hexagonal cadmium sulphide (P6₃mc), (101̄0) plane strained biaxially by +1% | SevenNet-l3i5 (machine-learned potential) | E(ε) − E(0): 1.152 meV atom⁻¹ | mean in-plane normal stress in the tension-positive convention: 0.707 GPa
monoclinic ordered ZnSn₀.₅Ge₀.₅N₂ (Pc), uniaxial strain ∥ [100]: -2% | PET-OMat-S (machine-learned potential) | E(ε) − E(0): 4.146 meV atom⁻¹ | uniaxial tensile stress (negative in compression): -5.118 GPa
triclinic Y₆NiI₁₀ (P1̄), uniaxial strain ∥ [001]: -0.75% | PET-OMat-S (machine-learned potential) | E(ε) − E(0): 0.186 meV atom⁻¹ | uniaxial tensile stress (negative in compression): -0.222 GPa
monoclinic La₃Sc₂N₅ (C2/m), (001) plane strained biaxially by +1% | MACE-MPA-0+D3(BJ) (machine-learned potential) | E(ε) − E(0): 2.519 meV atom⁻¹ | mean in-plane normal stress in the tension-positive convention: 2.591 GPa
Ti2TaNb3N6 (Cm), -2.4% biaxial strain in the (100) plane | DFT (PBE) | E(ε) − E(0): 30.17 meV atom⁻¹ | mean in-plane normal stress in the tension-positive convention: -20.15 GPa
trigonal ordered In₀.₅Ga₀.₅As (P3m1), +1.5% biaxial strain in (112̄0), no Poisson relaxation | PET-MAD-S 1.6 (machine-learned potential) | E(ε) − E(0): 4.989 meV atom⁻¹ | mean in-plane normal stress in the tension-positive convention: 2.019 GPa
hexagonal tungsten disulfide (P6₃/mmc), (0001) plane strained biaxially by +1.2% | GFN1-xTB (tight binding) | E(ε) − E(0): 3.556 meV atom⁻¹ | mean in-plane normal stress in the tension-positive convention: 2.728 GPa
CuPt-ordered InP₀.₅As₀.₅ (R3m), (101̄0) plane strained biaxially by -1.5% | DFT (PBEsol) | E(ε) − E(0): 4.260 meV atom⁻¹ | mean in-plane normal stress in the tension-positive convention: -1.724 GPa